{"compound": "Ca2N2Br", "space_group": "C2/c, No. 15", "method": "PET-MAD-S 1.6 (machine-learned potential)", "remark": "without LO-TO splitting", "highest optical phonon frequency at Γ [cm⁻¹]": 1291}